Simulation summary

Q: What does PET-OMat-S (machine-learned potential) give for Ru$_3$AgCu$_4$ (space group No. 10) (remark: without LO-TO splitting)?
A: The ω$_{max}$(Γ) is 257 cm-1.